First-principles data

formula	symmetry	case	functional	remark	result
diamond cubic Si	Fd-3m	S on Si's site next to S on Si's site, charge +1, spin 1/2, about D3d symmetry, nucleus: Si with 4 Si at 2.35 to 2.37 Å, 5.91 Å from the atom with the most spin, mean of 12 alike	PBEsol on HSE06 geometries	probably depends on the cell's size; sensitive to the k-mesh; the isotropic part lacks core polarization	isotropic HFCC of ²⁹Si -10.4 MHz; anisotropic part b of the silicon-29 hyperfine interaction (where A∥ = a + 2b) -0.30 MHz
SiO2(101) (α-cristobalite, 4.9 single silanols/nm²)	-	band of the Ge-O stretch of OH bonded to Ge (mixed with the torsion of OH bonded to Ge; one mode per cell) at the reacting site after the step Ge-O-H* + HfCl4 → Ge-O-HfCl3* + HCl (earlier: GeCl4 binds at O-H and loses Cl as HCl, then H2O replaces the grafted group's Cl with OH, releasing HCl (three times)), 1.6 nm² cell	rev-vdW-DF2	the product may have lower forms	average interatomic distance in the bonds that stretch 1.749 Å
reaction chd* → cyclo[CH2CHCHCHCHCH]* + H* on Rh(111) precovered with 11.9 H per nm²	-	1.01 nm² cell, chd: 1,3-cyclohexadiene	RPBE//rev-vdW-DF2	any barrier to entering the layer is left out	apparent activation barrier, referenced to the gas-phase reactant 0.43 eV
body-centered cubic niobium metal	-	He(i) migration, path: the lowest for long-range travel	PBEsol	an unconfirmed saddle; this method missed its lab check	migration volume (positive if pressure raises the barrier) 0.4 Å³
rearranged form of amorphous HfO2 with F, then modified (added HF: 3.3 per nm²)	-	recoil ejection of OH from the surface, kick along the outward normal to the group OH as a whole, which has 3 O-Hf bonds to the surface and whose O lies 3.07 Å below the highest atom, 1.19 nm² cell at 0 K, one trajectory after a recoil of 8.114 eV	r²SCAN molecular dynamics	a learned potential made the glass	out-of-plane translational kinetic energy of the OH group at time 5.74 fs 7.02 eV; out-of-plane translational kinetic energy of the OH group at time 12.19 fs 4.86 eV; out-of-plane translational kinetic energy of the OH group at time 18.68 fs 3.18 eV; out-of-plane translational kinetic energy of the OH group at time 29.12 fs 1.67 eV; out-of-plane translational kinetic energy of the OH group at time 42.58 fs 0.97 eV; out-of-plane translational kinetic energy of the OH group at time 58.92 fs 0.72 eV
cubic Y2O3	Ia-3	Hf on Y's site next to interstitial H, charge -1, spin 1/2, on the Y site with 6 O at a mean 2.28 Å, about C1 symmetry, nucleus: Hf with 6 O at 2.06 to 2.14 Å, part of the defect, 3.52 Å from the atom with the most spin	DD-PBE0 on HSE06 geometries	-	∫(ρ↑ − ρ↓) dV over the atom's Voronoi cell 0.004 electrons
Hf substituted at the Ru position in non-crystalline Ru80P20	-	mean over sites	RPBE on r²SCAN geometries	the same calculation in r2SCAN missed its lab check; a learned potential made the glass; other atoms move most in some hops; some hops end in hardly any well; sites were chosen for an easy hop of the host's atom	vacancy-hop activation energy relative to Ru self-diffusion (migration barrier difference minus binding energy) -0.84 eV
N diffusion along the Σ9 (221)[1-10] symmetric tilt grain boundary in bcc Mo	-	-	PBEsol	the same calculation in r2SCAN missed its lab check	E_m of interstitial N along [1-10] 1.41 eV; E_m of interstitial N along [11-4] 2.22 eV